Relaxed structures from a DFT study of N on O's site near the interface of amorphous HfO2 on amorphous In3GaZn2O8

They can include metastable forms and reference structures, such as a clean host or a free molecule. Learned potentials proposed many of the starting structures, and made any amorphous part.

A periodic cell (Ga10Hf40In30NO159Zn20, net moment 1 μB), relaxed in r2SCAN:
260
Lattice="11 0 0 0 11 0 0 0 26.6804" pbc="T T T"
O 4.344 5.738 0.327
In 1.717 9.248 0.264
O 5.057 0.014 0.508
Ga 0.835 4.083 0.744
O 3.468 8.259 0.717
O 10.5 5.39 0.914
In 9.622 1.837 0.956
Zn 5.058 1.88 1.077
O 0.399 7.782 1.125
O 7 5.302 1.429
Zn 6.898 7.392 1.426
O 7.408 9.657 1.475
O 8.846 7.34 1.583
In 9.6 9.39 1.794
O 0.574 2.612 1.916
In 4.851 9.505 1.945
O 0.683 10.215 1.895
In 1.87 0.953 1.968
O 1.934 5.054 1.982
In 3.648 6.506 2.106
Zn 7.209 0.427 2.262
In 8.875 5.261 2.346
O 3.556 2.164 2.404
Ga 0.723 6.455 2.409
O 9.219 0.407 2.478
O 6.414 2.279 2.508
Zn 5.915 4.122 2.45
O 9.13 3.195 2.774
O 5.373 7.609 2.755
O 3.11 10.409 2.917
Zn 3.013 3.797 3.294
O 2.106 7.346 3.29
O 4.589 5.018 3.466
O 5.765 10.716 3.517
O 10.498 5.92 3.669
In 1.517 9.254 3.701
Zn 4.223 0.86 3.812
O 10.246 9.087 3.89
Zn 7.724 2.437 3.982
In 10.976 3.384 3.992
O 7.88 5.607 4.249
O 0.652 1.277 4.269
In 9.912 0.122 4.522
In 5.758 6.571 4.659
In 9.226 7.371 4.675
O 1.842 3.944 4.789
O 7.268 8.091 4.844
O 7.976 0.694 4.944
In 6.61 9.937 5.288
O 3.448 1.349 5.453
O 7.043 3.089 5.704
O 9.785 3.666 5.659
O 3.822 6.906 5.668
O 1.819 9.299 5.757
Ga 8.073 4.646 5.875
In 1.496 1.167 6.231
In 2.599 5.261 6.218
O 4.708 9.71 6.295
O 6.301 5.514 6.37
O 10.618 0.046 6.531
Ga 3.328 8.462 6.513
O 9.888 7.925 6.558
Ga 4.213 0.412 6.854
Zn 5.48 3.585 6.869
In 7.592 1.392 6.987
Zn 0.291 9.181 6.982
O 7.441 10.306 7.161
O 5.521 1.559 7.386
O 3.809 4.231 7.508
O 8.796 5.309 7.479
O 1.005 5.529 7.473
In 10.565 3.986 7.676
O 2.702 0.321 7.876
O 0.813 2.253 7.939
Ga 9.13 7.056 7.953
O 9.033 2.328 8.109
Zn 6.346 6.074 8.174
O 2.827 8.089 8.253
In 10.283 0.581 8.585
O 6.318 4.064 8.795
O 7.524 7.562 8.758
O 0.496 9.781 8.859
Zn 1.462 6.724 8.969
In 6.998 9.7 9.074
Zn 2.117 1.943 9.348
O 10.41 7.027 9.287
Zn 5.356 1.267 9.392
In 2.625 9.81 9.501
O 7.211 0.948 9.573
In 4.306 4.456 9.563
O 4.858 10.335 9.604
In 8.012 3.392 9.737
O 9.069 10.001 9.73
O 10.064 4.259 9.812
O 5.276 6.422 9.825
O 3.971 2.433 9.882
O 2.649 5.652 10.238
Ga 10.521 8.8 10.261
O 10.347 1.23 10.554
O 2.27 0.46 10.735
O 1.343 8.018 10.695
Ga 9.812 5.926 10.795
In 7.023 7.085 11.006
In 3.763 7.215 11.076
O 6.62 9.111 11.142
In 8.418 0.493 11.23
O 1.646 2.974 11.193
O 8.019 5.284 11.187
O 9.181 7.676 11.347
In 10.602 3.061 11.6
Ga 5.114 10.121 11.569
N 8.368 2.616 11.731
O 3.507 9.147 11.671
Zn 0.723 0.407 11.846
In 3.553 1.916 11.926
O 4.077 4.075 12.076
In 2.048 4.798 12.119
O 10.83 9.697 12.087
O 5.434 0.884 12.212
O 10.882 5.252 12.192
O 5.39 6.783 12.527
In 1.393 8.378 12.781
Zn 8.132 4.167 12.911
In 9.169 8.786 13.132
O 8.065 10.639 13.063
O 10.822 1.551 13.16
Ga 5.028 5.106 13.233
O 2.573 6.591 13.219
O 2.622 1.003 13.575
O 5.221 9.857 13.682
O 6.453 4.114 13.773
O 10.756 7.525 13.89
O 1.253 3.941 13.969
Zn 5.891 8.049 13.986
O 7.737 7.669 14.055
Hf 6.383 0.419 14.213
Zn 3.401 10.375 14.342
O 9.229 4.624 14.425
Hf 0.016 5.614 14.397
Zn 9.795 0.743 14.681
Hf 1.208 2.046 14.7
O 2.263 8.779 14.697
O 4.352 5.299 14.971
O 5.224 1.944 15.08
Hf 3.162 6.989 15.341
O 8.096 0.464 15.395
O 0.498 10.957 15.371
Zn 8.304 6.709 15.567
O 10.456 2.44 15.677
O 4.917 7.979 15.675
Hf 5.842 3.907 15.754
O 1.522 5.916 15.864
O 2.486 2.409 16.231
O 5.875 10.776 16.177
O 10.029 5.974 16.27
O 3.13 10.749 16.291
O 7.508 2.822 16.373
Hf 9.279 3.881 16.439
O 6.959 5.464 16.384
Hf 1.383 9.75 16.659
Hf 4.364 1.23 16.842
O 7.659 7.959 17.039
Hf 5.83 8.949 17.203
Hf 7.806 0.936 17.321
O 4.701 3.421 17.338
O 2.532 7.846 17.303
O 10.824 8.312 17.372
O 0.151 4.124 17.606
Hf 0.67 6.445 17.677
O 9.496 10.7 17.656
Hf 2.028 3.334 17.921
O 8.636 4.661 18.221
O 5.961 1.288 18.314
O 9.255 2.093 18.254
Hf 7.085 6.034 18.35
Hf 9.057 8.822 18.327
O 5.323 7.401 18.429
O 4.507 9.914 18.527
O 7.243 10.039 18.523
O 1.307 10.684 18.467
O 3.381 1.902 18.673
O 2.206 5.194 18.731
O 0.91 2.143 19.128
Hf 10.5 0.573 19.229
Hf 3.604 8.158 19.348
Hf 5.255 3.014 19.44
Hf 10.059 3.689 19.44
O 5.991 4.835 19.36
O 10.689 5.882 19.51
O 8.358 7.204 19.487
O 1.484 7.724 19.732
O 10.024 9.498 19.993
Hf 5.921 10.714 20.04
Hf 2.518 0.678 20.079
O 6.841 2.449 20.504
Hf 1.534 5.788 20.648
O 4.532 1.049 20.724
O 9.839 1.948 20.711
O 8.727 4.512 20.74
O 3.628 6.604 20.661
O 2.732 9.707 20.723
O 5.111 9.059 20.92
O 0.655 0.188 21.003
O 0.501 4 21.04
O 4.29 3.699 21.133
Hf 9.301 6.361 21.141
Hf 0.713 9.082 21.19
O 7.357 10.682 21.387
O 2.31 1.93 21.708
O 0.107 6.989 21.887
Hf 7.496 3.49 21.998
Hf 0.331 2.148 22.08
O 8.034 7.624 22.092
Hf 4.404 5.501 22.208
O 6.417 5.209 22.384
O 2.267 5.645 22.541
Hf 4.156 2.156 22.646
Hf 3.918 9.136 22.582
Hf 8.213 9.537 22.666
O 1.971 8.568 22.818
O 10.227 9.411 22.795
O 4.195 0.037 23.11
O 8.862 5.377 23.088
O 6.193 2.365 23.253
O 8.899 2.617 23.282
O 4.812 7.369 23.275
O 4.04 4.06 23.619
O 0.61 0.676 23.725
O 0.441 3.255 23.813
Hf 7.26 6.595 23.802
Hf 1.353 6.875 23.828
O 7.274 8.656 24.266
O 8.618 10.926 24.258
Hf 9.729 4.208 24.542
O 3.217 1.844 24.556
Hf 7.525 1.711 24.682
Hf 10.511 10.254 24.692
O 6.134 0.192 24.92
O 10.933 5.912 24.908
O 3.751 9.2 24.852
O 5.76 5.792 24.999
O 2.804 6.306 25.053
O 0.585 8.507 25.238
Hf 4.125 0.122 25.254
Hf 1.176 1.898 25.269
O 8.053 3.513 25.498
O 8.399 6.272 25.497
Hf 3.866 4.312 25.592
Hf 4.488 7.381 25.587
Hf 7.281 9.893 26.076
O 10.841 0.575 26.201
O 10.604 3.127 26.199
O 9.288 9.152 26.219
O 5.302 3.144 26.343
O 2.175 3.509 26.287
Zn 6.766 4.692 26.304
Hf 10.026 7.112 26.357
O 2.38 0.309 26.501
O 7.925 0.966 26.646
O 6.038 8.293 26.559

A periodic cell (Ga10Hf40In30NO159Zn20, charge -1), relaxed in r2SCAN:
260
Lattice="11 0 0 0 11 0 0 0 26.6804" pbc="T T T"
In 1.719 9.244 0.249
O 4.348 5.746 0.319
O 5.049 0.019 0.518
Ga 0.841 4.076 0.736
O 3.471 8.266 0.72
In 9.625 1.826 0.942
O 10.506 5.386 0.904
Zn 5.052 1.878 1.096
O 0.404 7.779 1.12
O 7.003 5.301 1.421
Zn 6.899 7.386 1.411
O 7.402 9.658 1.475
O 8.848 7.341 1.589
In 9.601 9.389 1.782
O 0.595 2.601 1.915
O 0.688 10.21 1.889
In 1.89 0.94 1.964
O 1.939 5.056 1.965
In 4.851 9.513 1.954
In 3.644 6.513 2.091
Zn 7.202 0.415 2.285
In 8.881 5.253 2.332
Zn 5.916 4.123 2.445
Ga 0.723 6.45 2.401
O 9.221 0.404 2.477
O 3.568 2.143 2.454
O 6.434 2.282 2.489
O 9.143 3.186 2.741
O 5.372 7.612 2.747
O 3.107 10.4 2.945
Zn 3.019 3.804 3.283
O 2.102 7.34 3.294
O 4.587 5.027 3.451
O 5.752 10.712 3.545
O 10.491 5.927 3.653
In 1.502 9.246 3.698
Zn 4.194 0.832 3.897
O 10.24 9.084 3.884
Zn 7.741 2.446 3.957
In 10.994 3.345 3.972
O 7.868 5.615 4.226
O 0.666 1.244 4.285
In 9.903 0.116 4.519
In 5.733 6.594 4.648
In 9.203 7.367 4.636
O 1.833 3.981 4.757
O 7.96 0.686 4.926
O 7.256 8.107 4.851
In 6.592 9.94 5.331
O 3.477 1.281 5.57
O 9.754 3.667 5.586
O 6.988 3.099 5.652
O 3.791 6.942 5.668
Ga 8.033 4.644 5.849
O 1.782 9.341 5.767
In 2.56 5.294 6.2
In 1.503 1.005 6.251
O 6.29 5.539 6.338
O 4.715 9.694 6.367
O 9.878 7.829 6.539
Ga 3.294 8.491 6.533
O 10.564 10.995 6.533
In 7.559 1.42 6.927
Zn 5.428 3.578 6.866
Ga 4.253 0.383 7.034
Zn 0.22 9.14 6.982
O 7.427 10.347 7.223
O 5.542 1.588 7.468
O 3.768 4.272 7.483
O 8.774 5.19 7.498
O 0.963 5.511 7.471
In 10.587 3.915 7.592
O 2.668 0.223 7.928
O 0.805 2.19 7.899
Ga 9.111 6.953 7.926
O 9.06 2.313 7.972
Zn 6.244 6.087 8.155
O 2.744 8.085 8.25
In 10.174 0.564 8.605
O 6.242 4.122 8.717
O 7.514 7.479 8.698
O 0.338 9.75 8.868
Zn 1.403 6.698 9.001
In 6.936 9.519 9.064
Zn 2.107 1.924 9.308
O 10.346 6.967 9.296
In 8.001 3.495 9.542
In 2.483 9.756 9.544
O 4.987 10.419 9.492
Zn 5.465 1.335 9.571
In 4.236 4.448 9.56
O 7.328 1.534 9.815
O 3.937 2.432 9.838
O 10.018 4.18 9.803
O 8.901 10.05 9.797
O 5.261 6.361 9.86
O 2.609 5.678 10.253
Ga 10.387 8.773 10.284
O 10.225 1.284 10.561
O 2.168 0.459 10.702
O 1.224 8.027 10.688
Ga 9.759 5.864 10.803
O 6.395 8.886 11.029
O 1.672 3.025 11.101
In 3.772 7.207 11.097
O 7.995 5.053 11.199
In 6.973 6.915 11.153
O 9.077 7.578 11.347
In 8.356 0.585 11.367
O 3.44 9.169 11.523
Ga 5.08 10.1 11.536
In 10.664 3.068 11.575
Zn 0.631 0.356 11.804
In 3.478 1.922 11.899
O 5.345 0.897 11.976
O 4.054 4.086 12.108
O 10.738 9.665 12.08
In 2.038 4.801 12.159
O 10.843 5.201 12.167
O 5.311 6.819 12.571
In 1.35 8.363 12.779
N 7.919 1.984 12.942
O 7.829 10.28 12.925
Zn 7.968 3.898 12.966
O 10.919 1.611 13.088
O 2.607 6.626 13.175
In 9.133 8.703 13.176
Ga 4.883 5.179 13.315
O 2.619 1.007 13.567
O 5.205 9.983 13.587
O 6.384 4.38 13.874
O 10.739 7.462 13.854
Zn 5.913 8.213 13.938
Hf 6.557 0.597 14.018
O 1.216 3.94 13.963
O 7.665 7.508 13.956
Zn 9.303 1.567 14.267
Zn 3.448 10.414 14.347
O 9.139 4.654 14.434
Hf 10.963 5.538 14.407
O 2.245 8.811 14.676
Hf 1.163 1.907 14.757
O 5.226 1.979 15.057
O 4.249 5.317 15.072
O 8.185 0.375 15.327
Hf 3.154 7.04 15.373
O 0.632 0.049 15.466
Zn 8.227 6.619 15.504
O 10.386 2.532 15.605
O 4.927 8.044 15.63
Hf 5.812 3.902 15.757
O 1.484 5.968 15.836
O 2.483 2.406 16.219
O 5.973 10.831 16.207
O 7.491 2.78 16.34
O 9.993 5.959 16.299
O 3.226 10.707 16.314
Hf 9.214 3.911 16.482
O 6.982 5.406 16.453
Hf 1.424 9.771 16.665
Hf 4.43 1.219 16.818
O 7.674 7.955 16.995
Hf 7.833 0.86 17.216
Hf 5.857 8.984 17.162
O 2.595 7.835 17.315
O 4.676 3.438 17.373
O 10.865 8.299 17.36
O 0.165 4.112 17.602
O 9.531 10.67 17.647
Hf 0.658 6.414 17.654
Hf 2.068 3.318 17.909
O 9.287 2.076 18.22
O 5.995 1.289 18.322
O 8.627 4.639 18.287
Hf 9.082 8.797 18.29
Hf 7.063 6.043 18.378
O 5.351 7.402 18.406
O 4.544 9.9 18.543
O 7.276 10.017 18.516
O 1.343 10.663 18.492
O 3.402 1.874 18.666
O 2.214 5.196 18.717
O 0.934 2.127 19.117
Hf 10.513 0.561 19.207
Hf 3.629 8.148 19.319
Hf 5.269 2.994 19.434
Hf 10.079 3.659 19.43
O 6 4.832 19.408
O 10.7 5.87 19.515
O 8.372 7.197 19.481
O 1.504 7.718 19.736
O 10.044 9.472 19.978
Hf 5.961 10.722 20.018
Hf 2.541 0.662 20.067
O 6.855 2.44 20.518
Hf 1.551 5.78 20.627
O 3.655 6.6 20.648
O 4.558 1.044 20.726
O 9.858 1.927 20.701
O 2.764 9.693 20.723
O 8.783 4.485 20.785
O 5.158 9.069 20.937
O 0.673 0.176 20.999
O 0.537 3.978 21.03
O 4.294 3.685 21.133
Hf 9.318 6.351 21.128
Hf 0.731 9.076 21.169
O 7.396 10.692 21.375
O 2.33 1.909 21.709
O 0.117 6.976 21.889
Hf 7.502 3.487 21.996
Hf 0.353 2.136 22.06
O 8.042 7.613 22.086
Hf 4.416 5.489 22.188
O 6.427 5.207 22.385
O 2.285 5.642 22.527
Hf 4.169 2.146 22.638
Hf 3.939 9.134 22.561
Hf 8.225 9.527 22.647
O 1.984 8.561 22.812
O 10.238 9.402 22.788
O 4.21 0.03 23.113
O 8.869 5.383 23.109
O 6.202 2.36 23.266
O 8.906 2.611 23.283
O 4.819 7.363 23.28
O 4.051 4.054 23.616
O 0.626 0.663 23.722
O 0.449 3.241 23.807
Hf 7.268 6.594 23.798
Hf 1.361 6.87 23.805
O 8.625 10.918 24.248
O 7.285 8.655 24.259
Hf 9.741 4.196 24.532
O 3.224 1.836 24.554
Hf 7.539 1.703 24.676
Hf 10.518 10.248 24.676
O 6.141 0.186 24.927
O 10.941 5.907 24.901
O 3.749 9.199 24.858
O 5.768 5.785 24.998
O 2.807 6.301 25.047
O 0.587 8.5 25.231
Hf 4.133 0.117 25.252
Hf 1.186 1.891 25.261
O 8.068 3.503 25.504
O 8.397 6.284 25.509
Hf 3.872 4.314 25.583
Hf 4.492 7.378 25.572
Hf 7.291 9.886 26.068
O 10.847 0.568 26.193
O 10.618 3.12 26.199
O 9.296 9.15 26.22
O 2.184 3.503 26.283
Zn 6.773 4.683 26.297
Hf 10.035 7.106 26.345
O 5.296 3.15 26.365
O 2.386 0.308 26.506
O 7.937 0.952 26.637
O 6.042 8.291 26.551

A periodic cell (Ga10Hf40In30NO159Zn20, charge +3), relaxed in r2SCAN:
260
Lattice="11 0 0 0 11 0 0 0 26.6804" pbc="T T T"
In 1.742 9.26 0.247
O 4.38 5.751 0.338
O 5.084 0.008 0.509
Ga 0.86 4.082 0.72
O 3.487 8.272 0.742
In 9.651 1.83 0.912
O 10.53 5.392 0.89
Zn 5.069 1.874 1.062
O 0.429 7.785 1.124
O 7.016 5.305 1.422
Zn 6.932 7.403 1.428
O 7.441 9.653 1.479
O 8.88 7.343 1.636
In 9.655 9.394 1.766
O 0.614 2.618 1.901
O 0.743 10.208 1.908
In 1.913 0.954 1.978
O 1.972 5.056 1.96
In 4.88 9.517 1.96
In 3.677 6.523 2.109
Zn 7.237 0.422 2.239
In 8.902 5.235 2.299
O 9.271 0.407 2.43
O 3.597 2.161 2.437
Zn 5.91 4.128 2.429
Ga 0.758 6.448 2.394
O 6.433 2.281 2.469
O 9.181 3.186 2.754
O 5.407 7.619 2.77
O 3.16 10.421 2.975
Zn 3.034 3.811 3.265
O 2.129 7.31 3.346
O 4.612 5.036 3.495
O 5.806 10.714 3.549
O 10.542 5.857 3.64
In 1.587 9.237 3.715
Zn 4.275 0.879 3.848
Zn 7.754 2.437 3.89
In 0.037 3.404 3.943
O 10.322 9.101 3.892
O 0.768 1.282 4.241
O 7.931 5.603 4.228
In 10.004 0.159 4.437
In 5.811 6.58 4.641
In 9.265 7.368 4.556
O 8.047 0.677 4.842
O 1.883 3.967 4.791
O 7.324 8.074 4.888
In 6.672 9.926 5.291
O 3.597 1.346 5.557
O 7.073 3.08 5.621
O 9.834 3.626 5.646
Ga 8.115 4.621 5.819
O 3.918 6.995 5.762
O 1.914 9.4 5.823
In 2.697 5.318 6.137
In 1.615 1.04 6.186
O 6.354 5.474 6.341
O 10.056 7.771 6.442
O 10.651 0.096 6.494
O 4.856 9.733 6.499
Ga 3.415 8.549 6.609
In 7.731 1.404 6.801
Zn 5.495 3.562 6.818
Zn 0.224 9.22 6.86
Ga 4.381 0.47 6.988
O 7.595 10.336 7.14
O 1.116 5.617 7.434
O 5.732 1.558 7.497
In 10.778 4.013 7.518
O 3.813 4.222 7.479
O 8.851 5.182 7.513
O 0.877 2.234 7.872
Ga 9.303 6.968 7.859
O 2.838 0.325 7.97
Zn 6.373 6.139 8.079
O 8.983 2.219 8.189
O 3.013 8.175 8.422
O 7.693 7.498 8.533
In 10.393 0.686 8.608
O 6.281 3.886 8.707
O 0.403 9.8 8.774
Zn 1.53 6.782 8.956
In 7.224 9.473 8.969
Zn 2.285 2.022 9.203
O 10.513 7.124 9.273
In 8.202 3.86 9.368
Zn 5.914 1.918 9.51
In 4.291 4.488 9.541
In 2.371 9.922 9.565
O 10.234 4.404 9.66
O 5.543 6.215 9.803
O 9.07 10.148 9.757
O 4.09 2.431 9.858
O 6.412 0.122 10.053
O 2.821 5.947 10.23
Ga 10.478 8.91 10.293
In 4.167 7.59 10.522
O 2.056 0.653 10.67
O 10.287 1.361 10.657
Ga 9.897 6.077 10.774
O 1.285 8.3 10.804
O 6.256 8.705 10.788
O 7.512 2.511 10.869
O 1.773 3.219 10.989
In 8.343 0.621 11.132
O 8.195 5.216 11.149
O 3.799 9.53 11.084
O 9.149 7.775 11.306
In 10.773 3.282 11.362
In 7.068 6.925 11.424
Ga 5.453 10.312 11.541
In 3.472 1.955 11.856
Zn 0.638 0.518 11.977
O 4.093 4.079 12.043
In 2.174 4.998 12.032
O 0.022 5.45 12.09
O 10.687 9.854 12.197
O 5.321 1.048 12.384
Zn 7.653 3.565 12.463
O 5.113 6.815 12.48
O 7.69 10.569 12.798
In 1.185 8.384 12.882
N 9.54 2.959 13.109
In 9.036 8.889 13.146
Ga 4.966 5.129 13.227
O 2.314 0.951 13.388
O 10.367 1.701 13.427
O 2.15 6.519 13.479
O 5.095 9.876 13.574
O 6.512 4.291 13.742
O 7.516 7.553 13.695
O 1.276 3.863 13.839
O 10.535 7.57 13.915
Zn 5.664 8.069 13.932
O 9.602 3.94 14.107
Hf 6.261 0.441 14.222
Hf 0.09 5.617 14.281
Zn 3.282 10.426 14.264
Hf 1.207 2.088 14.736
O 2.256 8.778 14.663
O 4.256 5.274 14.942
Zn 9.838 0.615 15.15
O 5.138 1.977 15.061
O 8.025 0.378 15.317
O 0.543 10.864 15.287
Zn 8.021 6.704 15.385
Hf 3.061 6.952 15.369
Hf 5.789 3.919 15.733
O 9.65 5.696 15.717
O 4.835 7.973 15.654
O 1.367 5.93 15.937
O 10.624 2.31 15.966
O 2.513 2.49 16.183
O 7.494 2.8 16.248
O 3.077 10.803 16.214
O 5.789 10.793 16.155
Hf 9.297 3.782 16.422
O 6.768 5.528 16.382
Hf 1.402 9.729 16.673
Hf 4.317 1.258 16.851
O 7.641 8.015 16.875
Hf 5.78 8.944 17.166
Hf 7.725 0.919 17.29
O 4.743 3.417 17.341
O 2.504 7.851 17.281
O 10.778 8.231 17.327
O 0.097 4.257 17.608
O 9.466 10.716 17.564
Hf 0.78 6.515 17.844
Hf 1.933 3.349 17.898
O 8.611 4.683 18.113
O 9.143 2.103 18.238
O 5.925 1.29 18.302
Hf 7.046 6.02 18.342
Hf 9.018 8.81 18.256
O 5.327 7.42 18.425
O 1.267 10.703 18.424
O 4.469 9.924 18.491
O 7.209 10.042 18.467
O 3.315 1.931 18.648
O 2.225 5.153 18.775
O 0.815 2.169 19.068
Hf 10.44 0.583 19.201
Hf 10.003 3.714 19.43
O 5.977 4.84 19.383
O 8.337 7.224 19.422
Hf 3.647 8.166 19.421
Hf 5.216 3.028 19.452
O 10.671 5.901 19.536
O 1.497 7.68 19.677
O 10.022 9.496 19.906
Hf 5.888 10.725 20.015
Hf 2.48 0.687 20.071
O 6.802 2.435 20.491
O 4.49 1.046 20.694
O 9.791 1.963 20.679
O 8.656 4.551 20.68
Hf 1.523 5.754 20.717
O 3.615 6.599 20.702
O 2.682 9.714 20.703
O 5.055 9.053 20.884
O 0.604 0.197 20.962
O 0.456 3.995 21.03
O 4.265 3.705 21.145
Hf 9.279 6.382 21.133
Hf 0.677 9.085 21.173
O 7.322 10.658 21.352
O 2.273 1.929 21.691
O 0.11 6.996 21.87
Hf 7.484 3.478 21.978
Hf 0.282 2.134 22.078
O 8.007 7.634 22.067
Hf 4.414 5.497 22.246
O 6.422 5.2 22.394
Hf 4.137 2.152 22.643
O 2.258 5.626 22.582
Hf 3.892 9.136 22.599
Hf 8.188 9.545 22.659
O 1.949 8.579 22.802
O 10.209 9.416 22.751
O 4.205 0.03 23.097
O 8.886 5.391 23.058
O 6.188 2.356 23.232
O 8.908 2.619 23.248
O 4.801 7.384 23.278
O 4.045 4.049 23.636
O 0.599 0.67 23.699
O 0.444 3.249 23.797
Hf 7.278 6.593 23.802
Hf 1.367 6.889 23.855
O 8.622 10.927 24.241
O 7.282 8.65 24.266
O 3.207 1.819 24.531
Hf 9.739 4.21 24.521
Hf 7.526 1.71 24.666
Hf 10.511 10.249 24.671
O 6.142 0.188 24.912
O 10.944 5.913 24.898
O 3.733 9.203 24.859
O 5.769 5.804 24.991
O 2.814 6.321 25.08
Hf 1.189 1.892 25.247
O 0.591 8.505 25.233
Hf 4.138 0.123 25.252
O 8.059 3.515 25.469
O 8.42 6.267 25.495
Hf 3.878 4.33 25.605
Hf 4.508 7.393 25.597
Hf 7.293 9.897 26.077
O 10.864 0.554 26.18
O 10.619 3.124 26.181
O 9.3 9.143 26.215
O 5.308 3.149 26.341
O 2.192 3.5 26.268
Zn 6.779 4.691 26.293
Hf 10.05 7.109 26.349
O 2.406 0.322 26.512
O 7.938 0.965 26.63
O 6.055 8.299 26.57
